compound & theory & remark & result \\
\hline
I$\bar{4}$2d ZnSnSb$_2$(110) covered by Fd$\bar{3}$m YNi$_2$(110) & r2SCAN+rVV10 & - & shortest nearest-neighbour distance across the interface 2.37 Å; interfacial dipole -0.528 eV \\
I4/mcm Mo5Si3(110) on P-3m1 BaMg2Sb2(0001) & r2SCAN+rVV10 & this method failed a lab check: work of separation & ideal work of separation 1.62 J/m² \\
monolayer In2Se3-tet stacked on monolayer arsenene & r2SCAN+rVV10 with HSE06 band edges & - & electron barrier from arsenene into In$_2$Se$_3$-tet -0.397 eV \\
Pm$\bar{3}$m LaAlO$_3$(110)/F$\bar{4}$3m HfPdSn(110) heterojunction & r2SCAN+rVV10 with HSE06 band edges & - & hole barrier from LaAlO$_3$ into HfPdSn -3.66 eV; electron barrier from HfPdSn into LaAlO$_3$ 0.630 eV \\